DFT-LDA run on TiPt4, slab model of the (001) surface, slab thickness of about 14 Å, indexed in the ordered cell, Pt atoms nearest the surface replaced with Ir finished: computed VBM–CBM gap = 0.00 eV
DFT (PBEsol) run on CrIr(110) slab (space group P4/mmm, no. 123), 5.6 Å thick (remark: doubtful) finished: computed VBM–CBM gap = 0.00 eV
HISS run on Li2ZnGeO4 (lithium zinc germanate) (space group Pmn21, no. 31), (110) face, 8.2 Å thick finished: computed VBM–CBM gap = 5.75 eV
HSE06 hybrid DFT run on CaZnAsH (space group R-3m, no. 166) finished: computed VBM–CBM gap = 1.53 eV
HSE06 hybrid DFT run on CaPdSeO6(11-20) slab (space group P312, no. 149), 7.5 Å thick finished: computed VBM–CBM gap = 1.91 eV
HISS run on Ba2ZnNAs (space group P21/m, no. 11) finished: computed VBM–CBM gap = 1.60 eV
r2SCAN meta-GGA run on GaSc2N3 (space group Imm2, no. 44) finished: computed VBM–CBM gap = 3.12 eV
r²SCAN+D3(BJ) run on SnZnTe2 (space group P63mc, no. 186), 2D sheet, layer count 2 finished: computed VBM–CBM gap = 0.35 eV